{"formula": "K2Ag2HfTe4", "sg": "C222", "xc": "r2SCAN+rVV10", "number of 5s electrons per tellurium atom in filled states": 1.8, "tellurium 5s band centre (filled states only, valence band top at zero) [eV]": -10.85, "number of 5p electrons per tellurium atom in filled states": 4.7, "tellurium 5p band centre (filled states only, valence band top at zero) [eV]": -2.24}
{"formula": "La4PtPS2", "sg": "P2/m", "xc": "r2SCAN+rVV10", "number of 5d electrons per lanthanum atom in filled states": 2.0, "mean energy of the filled lanthanum 5d states measured from the Fermi level [eV]": -2.89, "number of 4f electrons per lanthanum atom in filled states": 0.2, "mean energy of the filled lanthanum 4f states measured from the Fermi level [eV]": -2.67, "number of 5d electrons per platinum atom in filled states": 8.9, "mean energy of the filled platinum 5d states measured from the Fermi level [eV]": -3.58}
{"formula": "TaNbW2S8", "sg": "Pmm2", "xc": "r2SCAN+rVV10", "number of 5d electrons per tantalum atom in filled states": 3.9, "number of 4d electrons per niobium atom in filled states": 4.1, "number of 5d electrons per tungsten atom in filled states": 4.8, "number of 3p electrons per sulfur atom in filled states": 4.3, "mean energy of the filled sulfur 3p states measured from the Fermi level [eV]": -3.29}
{"formula": "ordered Y2CTe0.5Se0.5", "sg": "P-6m2", "xc": "r²SCAN", "number of 4d electrons per yttrium atom in filled states": 1.9, "number of 2p electrons per carbon atom in filled states": 3.4, "mean energy of the filled carbon 2p states measured from the Fermi level [eV]": -1.56, "number of 5s electrons per tellurium atom in filled states": 1.6, "mean energy of the filled tellurium 5s states measured from the Fermi level [eV]": -11.42, "number of 5p electrons per tellurium atom in filled states": 4.6}
{"formula": "Pb3O2I2", "sg": "Pnma", "xc": "r2SCAN+rVV10", "number of 6s electrons per lead atom in filled states": 1.8, "lead 6s band centre (filled states only, valence band top at zero) [eV]": -6.23, "number of 6p electrons per lead atom in filled states": 1.2, "lead 6p band centre (filled states only, valence band top at zero) [eV]": -2.70, "number of 2p electrons per oxygen atom in filled states": 4.9, "oxygen 2p band centre (filled states only, valence band top at zero) [eV]": -2.52}
{"formula": "Cr3Rh4Ge (chromium rhodium germanide)", "sg": "I4/mmm", "xc": "r²SCAN", "number of 3d electrons per chromium atom in filled states": 4.9, "mean energy of the filled chromium 3d states measured from the Fermi level [eV]": -1.91, "number of 4d electrons per rhodium atom in filled states": 8.3, "mean energy of the filled rhodium 4d states measured from the Fermi level [eV]": -2.79, "number of 4s electrons per germanium atom in filled states": 1.4, "mean energy of the filled germanium 4s states measured from the Fermi level [eV]": -9.28}
{"formula": "C9H11AlO2S", "sg": "P-1", "xc": "r2SCAN+rVV10", "number of 2p electrons per oxygen atom in filled states": 4.7, "oxygen 2p band centre (filled states only, valence band top at zero) [eV]": -4.64, "number of 3p electrons per sulfur atom in filled states": 3.9, "sulfur 3p band centre (filled states only, valence band top at zero) [eV]": -2.62}
{"formula": "Ba-Mg-Au-Ga compound BaMgAuGa2", "sg": "Imm2", "xc": "r²SCAN", "number of 5p electrons per barium atom in filled states": 6.0, "mean energy of the filled barium 5p states measured from the Fermi level [eV]": -13.54, "number of 5d electrons per gold atom in filled states": 9.7, "mean energy of the filled gold 5d states measured from the Fermi level [eV]": -4.85, "number of 4s electrons per gallium atom in filled states": 1.4, "mean energy of the filled gallium 4s states measured from the Fermi level [eV]": -6.09}
{"formula": "Na2SnSiO4(CO3)", "sg": "P2_1/m", "xc": "r²SCAN", "number of 2p electrons per carbon atom in filled states": 1.4, "carbon 2p band centre (filled states only, valence band top at zero) [eV]": -5.53, "number of 2p electrons per oxygen atom in filled states": 5.0, "oxygen 2p band centre (filled states only, valence band top at zero) [eV]": -2.54}
{"formula": "C8H10N4NiO6", "sg": "P2_1/c", "xc": "r2SCAN+rVV10", "number of 2p electrons per nitrogen atom in filled states": 3.4, "nitrogen 2p band centre (filled states only, valence band top at zero) [eV]": -5.68, "number of 1s electrons per hydrogen atom in filled states": 0.5, "hydrogen 1s band centre (filled states only, valence band top at zero) [eV]": -7.40}
{"formula": "Pr-Cd compound PrCd2", "sg": "P6/mmm", "xc": "r²SCAN", "number of 5d electrons per praseodymium atom in filled states": 2.8, "mean energy of the filled praseodymium 5d states measured from the Fermi level [eV]": -1.63, "number of 4d electrons per cadmium atom in filled states": 9.9, "mean energy of the filled cadmium 4d states measured from the Fermi level [eV]": -9.02}
{"formula": "C7H10CuN2O6", "sg": "P-1", "xc": "r2SCAN+rVV10", "number of 2p electrons per carbon atom in filled states": 2.4, "carbon 2p band centre (filled states only, valence band top at zero) [eV]": -6.21, "number of 2p electrons per oxygen atom in filled states": 4.7, "oxygen 2p band centre (filled states only, valence band top at zero) [eV]": -4.44}
{"formula": "Cs2MgPo2", "sg": "Ibam", "xc": "r2SCAN+rVV10", "number of 5p electrons per cesium atom in filled states": 6.0, "cesium 5p band centre (filled states only, valence band top at zero) [eV]": -8.66, "number of 6p electrons per polonium atom in filled states": 5.3, "polonium 6p band centre (filled states only, valence band top at zero) [eV]": -1.00}
{"formula": "LiCeCu2P2 (lithium cerium copper phosphide)", "sg": "P-3m1", "xc": "r²SCAN", "number of 5d electrons per cerium atom in filled states": 2.2, "number of 4f electrons per cerium atom in filled states": 1.2, "mean energy of the filled cerium 4f states measured from the Fermi level [eV]": -0.30, "number of 3d electrons per copper atom in filled states": 9.7, "mean energy of the filled copper 3d states measured from the Fermi level [eV]": -3.57, "number of 3p electrons per phosphorus atom in filled states": 4.1}
{"formula": "Sr2FeO3Br", "sg": "P4/nmm", "xc": "r2SCAN+U+rVV10", "number of 3d electrons per iron atom in filled states": 5.7, "iron 3d band centre (filled states only, valence band top at zero) [eV]": -5.24, "number of 2p electrons per oxygen atom in filled states": 5.3, "oxygen 2p band centre (filled states only, valence band top at zero) [eV]": -2.13, "number of 4p electrons per bromine atom in filled states": 5.7, "bromine 4p band centre (filled states only, valence band top at zero) [eV]": -2.14}
{"formula": "Ta4SiP", "sg": "P4/mcc", "xc": "r²SCAN", "number of 5d electrons per tantalum atom in filled states": 4.1, "mean energy of the filled tantalum 5d states measured from the Fermi level [eV]": -2.83, "number of 3p electrons per silicon atom in filled states": 2.9, "mean energy of the filled silicon 3p states measured from the Fermi level [eV]": -4.66, "number of 3p electrons per phosphorus atom in filled states": 3.4, "mean energy of the filled phosphorus 3p states measured from the Fermi level [eV]": -5.95}